First-principles data

Calculations on Ti2V2O7 (C2/m) with r2SCAN+U yield a site magnetic moment (max.) of 1.53 μ_B, a net magnetization of 0.00 T and an energy gain of the FM state over the most stable alternative spin configuration of -3 meV per magnetic atom.
With r2SCAN+U, we obtain for monoclinic barium magnesium vanadium fluoride BaMgVF6 (P2/m, no. 10) a site magnetic moment (max.) of 2.22 μ_B, a net magnetization of 0.00 T and an energy gain of the FM state over the most stable alternative spin configuration of -18 meV per magnetic atom.